{"formula": "Sc2MnGeTe5", "sg": "P3m1", "xc": "rev-vdW-DF2", "largest spin moment on one atom [μB]": 4.132}
{"formula": "TaCrO₄", "sg": "I4₁md, tetragonal", "case": "+1.6% isotropic strain within the (110) plane", "xc": "vdW-DF-C09", "largest spin moment on one atom [μB]": 2.690}
{"formula": "NaLi2VO4", "sg": "Pmn21", "xc": "r²SCAN", "largest spin moment on one atom [μB]": 0.000}
{"formula": "In₄Cr₂Lu₅", "sg": "Pbam, orthorhombic", "xc": "GGA-PBE", "largest spin moment on one atom [μB]": 3.130}
{"formula": "Mn₂SrF₈", "sg": "I422, tetragonal", "xc": "PBE+U", "largest spin moment on one atom [μB]": 3.840}
{"formula": "NiIrDy₂", "sg": "Fm-3m, cubic", "case": "+0.5% uniaxial strain parallel to [001]", "xc": "GGA-PBEsol", "largest spin moment on one atom [μB]": 4.691}
{"formula": "Mn₄Bi₂O₉", "sg": "Pbam, orthorhombic", "xc": "PBE+U", "largest spin moment on one atom [μB]": 4.230}
{"formula": "VTiNb₂Se₈", "sg": "C2/m, monoclinic", "xc": "GGA-PBEsol", "remark": "doubtful", "largest spin moment on one atom [μB]": 1.372}
{"formula": "Li2MnSiO4", "sg": "Fmm2", "case": "-0.5% biaxial strain in the (100) plane", "xc": "GGA-PBEsol", "largest spin moment on one atom [μB]": 4.335, "energy relative to the unstrained cell [meV/atom]": 0.395, "mean in-plane stress, positive in tension [GPa]": -0.863}
{"formula": "CoTl₃Na₃O₄", "sg": "P6₃mc, hexagonal", "xc": "PBE+U", "largest spin moment on one atom [μB]": 2.590}
{"formula": "Mn₂Sb₂O₅", "sg": "P-3m1, trigonal", "case": "at p = 4.5 GPa", "xc": "optB88-vdW", "largest spin moment on one atom [μB]": 4.489}
{"formula": "Co₂BiTiO₆", "sg": "R3, rhombohedral", "xc": "GGA-PBEsol", "largest spin moment on one atom [μB]": 2.326}